First-principles data

We ran HSE06 on CF substituting for S in freestanding monolayer 2H-WS2 and found that its stable defect charge q (E_F = midgap) is -1 e, its largest stable q (signed) is 0.00 e and its minimum stable charge state is -1 e. When Te adatom on free-standing monolayer 2H-WSe2 is calculated with dielectric-dependent range-separated hybrid r2SCAN (remark: a charge is only barely stable), the stable defect charge q (E_F = midgap) is 0.00 e, the largest stable q (signed) is 1 e and the minimum stable charge state is -1 e. We ran HSE06 on potassium adatom on free-standing single-layer 1T-HfSe2 and found that its stable defect charge q (E_F = midgap) is 1 e, its largest stable q (signed) is 1 e and its minimum stable charge state is 0.00 e.